Calculated properties

- PdGa2 (Fm-3m, No. 225): DFT-PBEsol bulk modulus K 109 GPa
- BaCaMgTe3 (Cmcm, No. 63), -3% (100) biaxial strain: DFT (r2SCAN) ε_s 12.0
- MgV4GaC2 (P-6m2, No. 187): DFT (r2SCAN) ΔH_f -0.47 eV atom⁻¹
- AlBNP (P3m1, No. 156), uniaxially strained by -1% along [1-100]: DFT (r2SCAN) mean ε_trans 0.161 %